First-principles data

According to PBEsol, Y4Co4SiGe3 in I4mm has a longitudinal wave velocity of the polycrystalline aggregate of 5.215 km/s, a vt (polycrystal) of 2.963 km/s and a Debye temperature ΘD from the average sound velocity of 379.1 K. According to PET-OMat-S (machine-learned potential), TaRuCoMg in F-43m, #216 has a longitudinal wave velocity of the polycrystalline aggregate of 5.487 km/s, a vt (polycrystal) of 3.038 km/s and a Debye temperature ΘD from the average sound velocity of 412.8 K. At the PET-MAD-S 1.6 (machine-learned potential) level, MgHfRuRh in F-43m shows a longitudinal wave velocity of the polycrystalline aggregate of 4.984 km/s, a vt (polycrystal) of 2.797 km/s and a Debye temperature ΘD from the average sound velocity of 369.9 K. At the PBEsol level, Ba2SrLa3Ca6 in I4mm shows a longitudinal wave velocity of the polycrystalline aggregate of 3.037 km/s, a vt (polycrystal) of 1.731 km/s and a Debye temperature ΘD from the average sound velocity of 164.1 K. According to PBEsol, ordered Ta0.25Nb0.75CoSi in P-43m, #215 has a longitudinal wave velocity of the polycrystalline aggregate of 6.875 km/s, a vt (polycrystal) of 3.868 km/s and a Debye temperature ΘD from the average sound velocity of 526.2 K. According to PBEsol, Mg4S5O3 in R3, #146 has a longitudinal wave velocity of the polycrystalline aggregate of 6.838 km/s, a vt (polycrystal) of 3.759 km/s and a Debye temperature ΘD from the average sound velocity of 508.8 K. According to EAM (force field), ZrPdCu4 in F-43m, #216 has a longitudinal wave velocity of the polycrystalline aggregate of 4.880 km/s, a vt (polycrystal) of 2.417 km/s and a Debye temperature ΘD from the average sound velocity of 340.1 K. At the PBEsol level, Cs2SrFeO6 in Fm-3m, #225 (remark: not the ground state; doubtful) shows a longitudinal wave velocity of the polycrystalline aggregate of 4.625 km/s, a vt (polycrystal) of 2.556 km/s and a Debye temperature ΘD from the average sound velocity of 333.9 K. According to PET-OMat-S (machine-learned potential), SrMg4Sc in F-43m, #216 has a longitudinal wave velocity of the polycrystalline aggregate of 4.692 km/s, a vt (polycrystal) of 2.454 km/s and a Debye temperature ΘD from the average sound velocity of 272.3 K. At the r2SCAN level, ordered SrMg0.5Cd1.5InSn in C2, #5 shows a longitudinal wave velocity of the polycrystalline aggregate of 3.641 km/s, a vt (polycrystal) of 2.095 km/s and a Debye temperature ΘD from the average sound velocity of 229.1 K. According to PBEsol, Y2Pt2Zn in Immm, #71 has a longitudinal wave velocity of the polycrystalline aggregate of 4.090 km/s, a vt (polycrystal) of 1.964 km/s and a Debye temperature ΘD from the average sound velocity of 242.2 K. At the HISS level, Ba2Sr2AsBiO in Imm2 shows a longitudinal wave velocity of the polycrystalline aggregate of 3.614 km/s, a vt (polycrystal) of 2.099 km/s and a Debye temperature ΘD from the average sound velocity of 217.0 K.